First-principles data

Q: What does r2SCAN give for L10 FeNi?
A: The K0 is 196 GPa.

Q: What does r2SCAN give for InSbSe (space group Pbam)?
A: The K0 is 16 GPa.

Q: What does r²SCAN+rVV10 give for AgAlMg2Se4 (space group I-42m, tetragonal)?
A: The K0 is 55 GPa.

Q: What does r2SCAN give for CuDyGe (space group P63mc, hexagonal)?
A: The K0 is 92 GPa.